Computed values

monolayer NbOCl2 in the NbOI2 structure, +4% strain on the halogen-bridged axis, other lattice vector held, relaxed from a polar initial guess | HSE06 on r2SCAN+rVV10 geometries (remark: not checked against measurements) | 2D electric polarization in the plane of the sheet: 131 pC/m | effective charge per metal atom averaged over the polar displacement: 9.6 e